r²SCAN+rVV10 gives AgAuCl6Fr2 (I4/mmm) an in-plane (ab) electron effective mass of 0.30 mₑ.
r²SCAN+U predicts that As2Co7O12 (Imma) has a Bader partial charge averaged over Co sites of 1.39 e, a Bader partial charge averaged over As sites of 2.81 e and a Bader partial charge averaged over O sites of -1.28 e.
r2SCAN predicts that AgAuZr (P2_1/m) has a shear modulus G of 33.2 GPa, a Young's modulus E of 92.1 GPa, a Poisson's ratio (μ) of 0.39, a theoretical density of 11.7 g/cm3, an incompressibility K of 135 GPa and an elastic anisotropy (universal index) of 11.
r²SCAN+rVV10 gives LaTe3 (Cmcm) a lanthanum 5d density of states at the Fermi energy per eV per lanthanum atom of 0.026, a lanthanum 4f density of states at the Fermi energy per eV per lanthanum atom of 0.024, a tellurium 5s density of states at the Fermi energy per eV per tellurium atom of 0.015 and a tellurium 5p density of states at the Fermi energy per eV per tellurium atom of 0.22.
r2SCAN gives IrSrTa (P4/nmm) a shear modulus G of 32.7 GPa, a Young's modulus E of 83.0 GPa, a Poisson's ratio (μ) of 0.27, a theoretical density of 9.93 g/cm3, an incompressibility K of 45.4 GPa and an elastic anisotropy (universal index) of 1.8.
r2SCAN gives Hf5MgPd6 (Immm) a cell volume per atom of 18.1 Å^3/atom.
r²SCAN+rVV10 predicts that the 121Sb Mössbauer effect in SSb4Y5 (Immm) has a ⟨δ⟩ relative to InSb of 1.56 mm/s.
r²SCAN+U+rVV10 gives CoI3K (P6_3/mmc) a cell volume per atom of 36.0 Å^3/atom.
r2SCAN predicts that Cs3O14V5 (P31m) has a Cs 5p PDOS per atom integrated over occupied states of 6.0, an occupied Cs 5p band centre relative to the VBM of -5.81 eV, a V 3d PDOS per atom integrated over occupied states of 2.9, an occupied V 3d band centre relative to the VBM of -3.24 eV, an O 2p PDOS per atom integrated over occupied states of 4.8 and an occupied O 2p band centre relative to the VBM of -2.19 eV.
r²SCAN+rVV10 predicts that CrS2 (P-3m1) has a L* value of 62, a CIE 1976 a* coordinate of 2, a CIELAB b* (+ yellow, − blue) of -4 and a C*ab of 4.
r2SCAN predicts that LiAsF6·H2O (Imma) has an energy above the convex hull of 0.0 meV/atom, an atomization energy per atom of 3.74 eV per atom and a theoretical density of 2.98 g/cm3.
r²SCAN+rVV10 gives CaNpS4Tl2 (P2/m) a Vzz at the Ca nucleus of 1.06 ×10²¹ V/m², an electric field gradient asymmetry η at the calcium nucleus of 0.29, a Ca quadrupolar coupling magnitude of 1.05 MHz and a Ca NQR frequency ν_NQR (highest line) of 0.223 MHz.